First-principles data

reaction MoCl5* + Si* → MoCl4* + SiCl* on Si-terminated tetragonal MoSi2(112) precovered with 16.9 Si per nm², A = 1.24 nm²
functional: rev-vdW-DF2
remark: this method missed its lab check on clean surfaces' barriers; the surface itself rearranges; the layer rearranges into a lower form than its reference; the layer has a lower arrangement that the search missed
energy barrier measured from the isolated adsorbed reactants: 0.77 eV

one W atom on free-standing monolayer 1H-WSe2 with two neighbouring empty Se columns, at the transition state for passing through
functional: r2SCAN+rVV10
d_⊥ from the sheet mid-plane: 0.60 Å
q_Bader(W): 0.20 e
Hirshfeld spin moment of W: 0.00 μ_B
total spin magnetic moment: 0 μ_B
shortest W-W separation: 2.38 Å
shortest tungsten–selenium distance: 2.66 Å

amorphous Ga-Zn oxide (Ga:Zn = 2:1), Zn atom (bonded to 3 O; to 4 O without the defect; 1.53 Å from the defect) at an O vacancy holding one H (charge -1; as H on metal; the missing O was bonded to 2 Ga and 1 Zn; nearest metals Ga at 1.4 Å, Zn at 1.5 Å, Ga at 2.1 Å, Zn at 3.1 Å and Ga at 3.3 Å)
functional: HSE06 on r2SCAN geometries
remark: such values missed their lab check; a learned potential made the glass; metals trap two of the electrons, and in HSE06 such forms are almost never as stable as charge +1
nuclear quadrupole coupling constant C_Q of ⁶⁷Zn: 16.2 MHz

amorphous HfO2 surface with OH at an areal density of 6.7 nm⁻², O atom (bonded to C, and to Hf of the surface) of intact adsorbed benzaldehyde, coverage 0.84 × 10¹⁴ cm⁻²
functional: PBEsol ΔSCF on r2SCAN+rVV10 geometries
remark: its lab check passed, but had no case like this; one small patch, and a learned potential made the glass
O 1s XPS binding energy referred to the vacuum level of the surface before adsorption and calibrated to a single measured peak: 537.10 eV
ΔBE(O 1s) vs. the substrate peak: 2.59 eV

AlAs (aluminium arsenide) (space group F-43m), 1/2[1-10](111) slip, shuffle-set slip, 2×10²⁰ conduction electrons per cubic centimeter
functional: r2SCAN
magnitude of the slip vector: 4.016 Å

Si (elemental silicon), Au(Si)–Te(Si) complex, total spin moment of 2 μB in the +1 charge state and 1 μB in the 0 charge state
functional: DD-r2SCAN
remark: the spin is unsure
configuration coordinate displacement ΔQ for the +1/0 transition: 2.50 amu^½ Å
largest atom displacement on changing charge state, +1/0: 0.13 Å

AlN(10-10) with Al-NH2 and N-H surface groups, one on each top Al and N atom, reaction N-H* + AlEt3 → N-AlEt2* + C2H6 (first ligand exchange), surface supercell of 0.93 nm²
functional: HSE06-D3(BJ)//r2SCAN+rVV10
remark: r2SCAN+rVV10 missed its lab check on barriers
ΔE‡ (from the adsorbed state): 1.11 eV
apparent barrier referenced to separated reactants: -0.61 eV
reverse barrier from the adsorbed products: 2.10 eV

reaction of H2O2 with WO2(OH)–OWO2OH (model compound for WO3) in water that cleaves the W–O linkage but not the reagent's O–O bond, 3 added explicit waters, c(etchant) = 1 mol/L, via initial addition of the new group to the metal
functional: ωB97M-V/SMD//B3LYP-D4
remark: this method missed its lab check; includes the metal's uptake of water; the metal may hold too few waters; forms with a further bridge, which can be much lower, were left out
electronic energy ΔE of the prereaction complex referenced to the free reactants: -106.5 kJ/mol
ΔE_elec of TS1 (W-O formation) vs. separated reactants: -71.1 kJ/mol
relative electronic energy of IM1 with the bond uncleaved and a new non-water group on the metal center (separated reactants as zero): -98.5 kJ/mol
second-step (H transfer) transition-state electronic energy relative to the reactants at infinite separation: -42.8 kJ/mol
electronic energy of IM2 (uncleaved, with a new non-water group attached to the metal) relative to the sum of the isolated reactant energies: -62.0 kJ/mol
third-step (W–O bond scission) transition-state electronic energy relative to the reactants at infinite separation: -32.4 kJ/mol